Relaxed structures from a DFT study of these cases:
- the reaction Cu* + en(g) → Cu(en)* (en = ethylenediamine) at a top Cu atom (originally bonded to 3 Cl) on CuCl(110)
- the reaction Cu(en)* + Cl* → Cu vacancy + CuCl(en)(g) (en = ethylenediamine) at a top Cu atom (originally bonded to 3 Cl) on CuCl(110)
- the reaction Cu* + Cl* → Cu vacancy + CuCl(g) at a top Cu atom (originally bonded to 3 Cl) on CuCl(110)
- the reaction Cu* + Cl* + en(g) → Cu vacancy + CuCl(en)(g) (en = ethylenediamine) at a top Cu atom (originally bonded to 3 Cl) on CuCl(110)
- the etch reaction CuCl(s) + en(g) → CuCl(en)(g) (en = ethylenediamine) of bulk CuCl (F-43m)
- a top Cu atom (originally bonded to 3 Cl) carrying 1 en (en = ethylenediamine) on CuCl(110)

They can include metastable forms and reference structures, such as a clean host or a free molecule. Learned potentials proposed many of the starting structures, and made any amorphous part.

A slab (C2Cl40Cu40H8N2), relaxed in r2SCAN+rVV10 with the first 32 atoms held:
92
Lattice="13.0353 0 0 -4.3451 12.2898 0 0 0 27.5" pbc="T T F"
Cl 12.092 0.632 6
Cl 7.573 3.756 6.148
Cl -0.889 9.803 6.06
Cl 0.627 3.82 6.333
Cl 3.107 6.953 6.313
Cl 5.099 0.715 6.448
Cl 9.608 7.147 6.45
Cl 5.309 10.296 6.463
Cu 8.016 5.711 7.099
Cu 1.366 5.764 7.077
Cu 10.294 0.225 7.222
Cu 11.758 2.483 7.181
Cu 5.871 2.699 7.224
Cu 3.611 8.974 7.188
Cu -2.691 9.455 7.328
Cu -1.094 11.67 7.266
Cu 2.145 3.43 7.918
Cu 6.045 8.844 7.964
Cu 6.531 0.424 8.143
Cu -1.965 7.074 8.071
Cl 1.945 0.923 8.221
Cl 4.275 4.064 8.2
Cu 4.342 6.754 8.201
Cu 12.612 0.35 8.257
Cu 8.169 3.28 8.26
Cl 10.572 4.003 8.264
Cu -0.366 9.421 8.283
Cl 8.449 10.142 8.255
Cl 1.986 10.181 8.281
Cl 8.697 0.835 8.622
Cl 6.624 6.789 8.587
Cl 0.17 7.002 8.607
Cu 5.394 2.81 9.728
Cu 11.799 2.781 9.707
Cu 3.253 9.02 9.743
Cu 3.316 0.109 9.847
Cu -3.203 9.332 9.867
Cl 0.956 3.739 10.022
Cl 5.409 9.888 10.148
Cl 3.238 6.806 10.249
Cl 9.835 7.002 10.202
Cl 5.505 0.646 10.314
Cl 7.527 3.826 10.341
Cl 11.84 0.628 10.362
Cl -1.074 10.064 10.366
Cu 1.104 5.929 10.664
Cu 5.117 12.03 10.723
Cu 7.862 6.056 10.82
Cl 2.245 0.934 11.885
Cl 4.434 3.72 11.873
Cl 11.012 3.86 11.885
Cl 2.098 9.768 11.886
Cl 8.625 10.027 11.935
Cu 2.159 3.637 11.991
Cl -0.233 6.921 12.242
Cl 6.294 7.027 12.193
Cu 6.305 9.477 12.219
Cu 0.18 0.192 12.321
Cl 8.8 1.198 12.301
Cu 3.985 5.864 12.326
Cu 10.302 6.068 12.287
Cu 2.915 11.826 12.31
Cu 8.813 3.87 12.372
Cu -0.349 9.181 12.437
Cu -0.771 2.486 13.202
Cu 1.592 5.858 13.17
Cu 3.852 9.527 13.195
Cu 5.396 11.665 13.232
Cu -2.842 9.197 13.332
Cu 7.958 6.012 13.388
Cu 3.529 0.691 13.743
Cl 5.81 0.44 13.948
Cl 0.945 3.789 13.963
Cl 3.241 7.113 14.042
Cl 11.825 0.512 14.071
Cu 5.327 2.579 14.071
Cl 7.397 3.932 14.115
Cl -1.147 10.361 14.137
Cl 9.718 7.151 14.196
Cl 5.649 9.79 14.436
H 3.297 3.821 14.549
N 4.104 3.704 15.161
H 4.482 4.643 15.267
H 1.789 1.722 15.398
N 2.621 1.148 15.517
H 2.291 0.232 15.813
H 4.481 1.259 16.462
C 3.618 3.226 16.477
C 3.495 1.718 16.569
H 2.653 3.694 16.706
H 4.329 3.546 17.24
H 3.115 1.483 17.569

A slab (C2Cl40Cu40H8N2), relaxed in r2SCAN+rVV10 with the first 32 atoms held:
92
Lattice="13.0353 0 0 -4.3451 12.2898 0 0 0 27.5" pbc="T T F"
Cl 12.092 0.632 6
Cl 7.573 3.756 6.148
Cl -0.889 9.803 6.06
Cl 0.627 3.82 6.333
Cl 3.107 6.953 6.313
Cl 5.099 0.715 6.448
Cl 9.608 7.147 6.45
Cl 5.309 10.296 6.463
Cu 8.016 5.711 7.099
Cu 1.366 5.764 7.077
Cu 10.294 0.225 7.222
Cu 11.758 2.483 7.181
Cu 5.871 2.699 7.224
Cu 3.611 8.974 7.188
Cu -2.691 9.455 7.328
Cu -1.094 11.67 7.266
Cu 2.145 3.43 7.918
Cu 6.045 8.844 7.964
Cu 6.531 0.424 8.143
Cu -1.965 7.074 8.071
Cl 1.945 0.923 8.221
Cl 4.275 4.064 8.2
Cu 4.342 6.754 8.201
Cu 12.612 0.35 8.257
Cu 8.169 3.28 8.26
Cl 10.572 4.003 8.264
Cu -0.366 9.421 8.283
Cl 8.449 10.142 8.255
Cl 1.986 10.181 8.281
Cl 8.697 0.835 8.622
Cl 6.624 6.789 8.587
Cl 0.17 7.002 8.607
Cu 11.691 2.707 9.706
Cu 5.534 2.909 9.73
Cu 3.317 9.062 9.735
Cu -1.214 12.126 9.816
Cu -3.19 9.375 9.875
Cl 0.931 3.725 9.968
Cl 5.452 9.907 10.133
Cl 5.343 0.704 10.228
Cl 3.195 6.848 10.245
Cl 9.847 6.986 10.164
Cl 11.938 0.606 10.414
Cl 7.569 3.838 10.378
Cl -1.012 9.94 10.419
Cu 5.37 12.113 10.698
Cu 1.094 5.806 10.822
Cu 7.871 6.114 10.879
Cl 4.237 3.828 11.762
Cl 11.043 3.92 11.798
Cl 2.334 0.807 11.904
Cl 2.348 9.957 11.897
Cl 8.656 9.966 11.944
Cu 1.727 3.138 12.033
Cu 6.332 9.463 12.193
Cl 8.489 0.895 12.253
Cu 10.482 6.245 12.255
Cl -0.127 7.015 12.251
Cl 6.351 7.022 12.303
Cu 1.885 12.181 12.31
Cu 8.915 3.972 12.402
Cu 3.436 5.793 12.401
Cu 0.244 9.434 12.532
Cu 0.307 0.905 12.589
Cu 9.526 8.44 13.196
Cu 5.31 11.611 13.2
Cu 1.169 5.197 13.256
Cu 3.996 9.255 13.287
Cu -0.47 3.172 13.446
Cu 8.166 6.224 13.402
Cu -0.169 11.636 13.718
Cu 3.292 3.652 13.804
Cl 5.376 1.073 14.031
Cl 11.731 1.062 13.984
Cl 3.057 7.228 13.998
Cl -1.337 9.885 14.058
Cl 7.705 4.089 14.212
Cl 5.8 9.9 14.445
Cl 10.095 6.809 14.488
H 5.548 4.431 14.898
H 2.899 1.589 15.116
Cl 0.049 4.596 15.073
H 1.516 2.486 15.22
N 2.531 2.531 15.246
N 4.582 4.416 15.225
H 4.312 5.375 15.427
H 5.084 2.681 16.258
C 4.439 3.548 16.407
C 2.989 3.109 16.531
H 2.347 3.969 16.731
H 4.752 4.045 17.33
H 2.873 2.396 17.352

A slab (C2Cl40Cu40H8N2), relaxed in r2SCAN+rVV10 with the first 32 atoms held:
92
Lattice="13.0353 0 0 -4.3451 12.2898 0 0 0 27.5" pbc="T T F"
Cl 12.092 0.632 6
Cl 7.573 3.756 6.148
Cl -0.889 9.803 6.06
Cl 0.627 3.82 6.333
Cl 3.107 6.953 6.313
Cl 5.099 0.715 6.448
Cl 9.608 7.147 6.45
Cl 5.309 10.296 6.463
Cu 8.016 5.711 7.099
Cu 1.366 5.764 7.077
Cu 10.294 0.225 7.222
Cu 11.758 2.483 7.181
Cu 5.871 2.699 7.224
Cu 3.611 8.974 7.188
Cu -2.691 9.455 7.328
Cu -1.094 11.67 7.266
Cu 2.145 3.43 7.918
Cu 6.045 8.844 7.964
Cu 6.531 0.424 8.143
Cu -1.965 7.074 8.071
Cl 1.945 0.923 8.221
Cl 4.275 4.064 8.2
Cu 4.342 6.754 8.201
Cu 12.612 0.35 8.257
Cu 8.169 3.28 8.26
Cl 10.572 4.003 8.264
Cu -0.366 9.421 8.283
Cl 8.449 10.142 8.255
Cl 1.986 10.181 8.281
Cl 8.697 0.835 8.622
Cl 6.624 6.789 8.587
Cl 0.17 7.002 8.607
Cu 11.805 2.839 9.744
Cu 5.536 2.921 9.727
Cu 3.285 9.04 9.747
Cu -1.507 11.883 9.791
Cu -3.102 9.507 9.866
Cl 0.973 3.767 10.038
Cl 5.454 9.879 10.144
Cl 5.299 0.698 10.201
Cl 9.823 7.036 10.162
Cl 3.24 6.819 10.266
Cl 11.871 0.662 10.368
Cl 7.577 3.826 10.361
Cl -0.913 9.847 10.488
Cu 1.036 6.008 10.685
Cu 5.308 12.054 10.711
Cu 7.864 6.1 10.808
Cl 2.27 0.683 11.866
Cl 4.38 3.694 11.888
Cl 10.933 3.855 11.902
Cl 2.364 9.964 11.903
Cl 8.675 10.003 11.929
Cu 2.114 3.943 12.013
Cu 10.35 6.236 12.242
Cl 6.337 6.969 12.246
Cu 6.347 9.463 12.207
Cu 0.154 0.241 12.346
Cu 5.785 0.39 12.32
Cl 8.562 0.933 12.273
Cu 4.016 5.89 12.35
Cl -0.282 6.969 12.253
Cu 8.817 3.49 12.498
Cu 0.324 10.249 12.674
Cu -0.709 2.614 13.218
Cu 1.566 6.143 13.188
Cu 5.437 11.641 13.237
Cu 8.034 5.768 13.325
Cu -2.997 8.853 13.284
Cu 3.992 9.434 13.277
Cu 3.696 0.192 13.731
Cu 5.051 2.42 13.7
Cl 0.975 3.93 13.982
Cl 11.808 0.63 14.052
Cl 7.269 3.77 14.064
Cl 3.324 7.142 14.096
Cl -1.277 10.087 14.141
Cl 9.709 6.906 14.317
H 1.893 1.738 14.433
Cl 5.898 0.394 14.502
Cl 5.817 9.81 14.452
N 2.321 1.039 15.039
H 1.601 0.329 15.145
H 3.295 3.82 15.112
N 4.142 3.302 15.344
H 4.827 4.001 15.619
C 2.552 1.67 16.359
H 4.699 1.658 16.502
C 3.886 2.384 16.477
H 1.737 2.371 16.575
H 2.524 0.891 17.122
H 3.886 2.922 17.43

A molecule (C2ClCuH8N2), relaxed in r2SCAN+rVV10:
14
C2ClCuH8N2
Cu -0.92 -0.371 1.628
Cl -0.89 -0.379 3.704
N -1.335 -0.517 -0.267
C -0.403 0.267 -1.112
C 1.03 0.046 -0.649
N 1.142 0.4 0.76
H -2.291 -0.217 -0.424
H -1.301 -1.498 -0.533
H -0.501 0.01 -2.171
H -0.668 1.319 -0.994
H 1.703 0.604 -1.311
H 1.282 -1.013 -0.753
H 1.922 -0.049 1.22
H 1.229 1.398 0.902
